DFT results

Task: estimate the r2SCAN+rVV10 result for a surface Si atom (bonded to 3 Si, and to Cu of the adsorbate; 0.1 Å below the adsorbate-free surface's top heavy atom) beside the adsorbed product of the step Si-H* + Cu(acac)2 → Si-Cu(acac)* + Hacac on Si(100)-(2×1):H with H–Si–Si–H dimers (coverage 0.85 per nm²) (remark: the product may have lower forms).
Answer: shortest Si–Si bond length 2.32 Å, maximum bond distance r$_{max}$(Si–Si) 2.42 Å and distance from surface Si to the bonded Cu atom of the adsorbate 2.20 Å